Computed values

Ar at the Σ13 (320)[001] symmetric tilt grain boundary in fcc Cu, substituted for Cu where the boundary is most open, one solute atom per 0.69 nm² of grain boundary by DFT (r2SCAN) (remark: this method missed its lab check) -> segregation energy from a substitutional site in bulk Cu (negative if bound) -1.61 eV